DFT results

crystal & functional & remark & result \\
\hline
the gas-phase dissociation OsF2 → OsF + F & r²SCAN-D4//ωB97X-D3(BJ) & not checked against measurements; includes a large, rough spin-orbit shift & bond dissociation energy D_0 5.25 eV \\
a single Ir adatom on bare TiN(111), ending in Ti & transition-state theory on r²SCAN+rVV10 with rev-vdW-DF2's prefactor & this method missed its lab check on barriers; the program warned about an electronic state; the slab's magnetism may be an artefact & per-path rate constant for hopping in the lowest-barrier direction at 25 °C 2.3e+06 s⁻¹; per-path rate constant for hopping in the lowest-barrier direction at 100 °C 3.4e+07 s⁻¹; per-path rate constant for hopping in the lowest-barrier direction at 250 °C 7.5e+08 s⁻¹; per-path rate constant for hopping in the lowest-barrier direction at 400 °C 4.2e+09 s⁻¹ \\